DFT results

pristine Ru(0001), reaction AlMe2(OiPr) → AlMe(OiPr)* + Me* (AlMe2(OiPr) = isopropoxodimethylaluminium) at a full inhibitor layer of bis(dimethylamino)dimethylsilane (bound by SiMe2(NMe2)2 → SiC6H17N2* + ½ H2; 1.9 per nm²), less one molecule per cell,, 1.57 nm² cell by r2SCAN+rVV10 (remark: not checked against measurements; from a constrained structure, not a true saddle) → energy of the transition state with respect to the separated reactants -2.34 eV, reaction barrier from the adsorbed state 0.02 eV